Simulation summary

With r2SCAN, we obtain for substitutional tungsten on the silicon site (WSi) in HP3-SiS2 (1-in-8 replacement) a median photon energy hν for optical transitions of 6.219 eV.
With vdW-DF3-opt2, we obtain for the (010) surface plane of Sr2Cu (space group C2/m) (4.3 Å slab) a work function φ of 2.79 eV.
With r2SCAN, we obtain for a neutral bromine self-interstitial (Br_{i}) in TlGeSbBr6 (space group P312) (27-atom simulation cell) a max. displacement of host atoms of 0.558 Å.
With HSE06, we obtain for Cr3W3Os2S8 (space group P1) (remark: doubtful) a calculated energy gap of 0.70 eV.
Calculations on TaNb2Si2 (space group P4/mbm) with PBEsol yield a lowest ω_opt(Γ) (< 0 if imaginary) of 90.78 1/cm.
Calculations on a (0001) film of MgFe6Ge4 (about 13 Å thick (on the ordered crystal's own axes), with Sn for the outermost Ge) with r2SCAN (remark: doubtful) yield a work function φ of 4.43 eV.
With PBEsol, we obtain for the (100) surface plane of Mo2Rh2Pt5 (space group C2/m) (4.1 Å slab) a surface formation energy of 2.59 J/m2.
Calculations on the (100) surface plane of BaPt2Al2 (space group P4/nmm) (8.9 Å slab) with r²SCAN+SOC (remark: doubtful) yield a DOS within ~0.2 eV of EF of 0.439 states/eV per atom.
With r2SCAN, we obtain for substitutional copper on the zinc site (CuZn) in Zr3Pd3Zn2Al (space group Cm) (1-in-12 replacement) a unit-cell parameter a of 7.132 Å, a lattice constant b of 12.57 Å, a unit-cell edge length c of 3.483 Å, an average nearest-neighbor distance at the 4-coordinate dopant site of 2.667 Å and a volume change per atom of -0.239 %.
With r2SCAN, we obtain for InCu3O2 (space group Pccm) a unit-cell parameter a of 4.279 Å, a lattice constant b of 7.298 Å and a unit-cell edge length c of 5.862 Å.
Calculations on the (110) surface of Sc3Co2Pd (space group P4/mmm) (8.9 Å film) with LDA yield a magnetic moment per atom of 0.00 μB/atom.
With HSE12, we obtain for the (010) surface plane of Ag5Cu (space group Amm2) (4.2 Å slab) a DOS within ~0.2 eV of EF of 0.225 states/eV per atom.
Calculations on Ag substituting for Pt in A15 Mo3Pt (space group Pm-3n) (1 in 8) with LDA yield a DOS within ~0.4 eV of EF of 0.976 states/eV per atom.
With PBEsol, we obtain for the (100) surface plane of NbPd4 (space group I4/m) (12.5 Å slab) a surface formation energy of 2.30 J/m2.
With r2SCAN, we obtain for substitutional vanadium on the manganese site in Y2ZnMnO6 (space group C2/m) (1-in-4 replacement) a calculated E_LUMO − E_HOMO of 0.716 eV.
Calculations on a neutral tellurium monovacancy (VTe) (next to 1 Mo and 2 Zr) in a sheet of ZrMo2Se4Te2 (27-atom host supercell, chemical potentials taken from the elemental phases) with PBEsol yield an energy of formation of 1.71 eV.
Calculations on a neutral silver monovacancy (VAg) (site 2 of 2) in Sc3PdAg3O8 (space group C2/m) (30-atom simulation cell) with HSE06 yield a calculated maximum gap around the Fermi energy of 1.927 eV, a calculated E_LUMO − E_HOMO of 0.000 eV, a net μ_spin per cell of 1 μ_B and a largest single-site spin moment (m_max) of 0.165 μ_B.
Calculations on the (100) surface of MoNi4 (space group I4/m) (8.5 Å film) with PBEsol yield a work function φ of 4.90 eV.
With r2SCAN, we obtain for Nb2Ni9Cu (space group P4/mmm) a unit-cell parameter a of 3.609 Å and a unit-cell edge length c of 10.68 Å.
With r2SCAN, we obtain for neutral antisite nickel on the copper sublattice (NiCu) (site 2 of 3) in Ni4Cu3Al (space group Pmm2) (32-atom host supercell, chemical potentials taken from the elemental phases) an energy of formation of -0.24 eV.
Calculations on the (100) surface plane of Ga8Al3 (space group C2/m) (12.8 Å slab) with HSE06 yield a work function φ of 4.33 eV.
Calculations on the (111) surface of Mg6In2N (space group Fm-3m) (5.1 Å film) with r2SCAN (remark: doubtful) yield a DOS within ~0.2 eV of EF of 0.481 states/eV per atom.
Calculations on the (010) surface plane of Y4CuIn (space group P2_1/m) (10.4 Å slab) with PBEsol yield a DOS within ~0.2 eV of EF of 1.268 states/eV per atom.
Calculations on Sr4AgAu3Bi4 (space group P-43m) with AM05 yield a formation energy per atom of -0.66 eV atom⁻¹.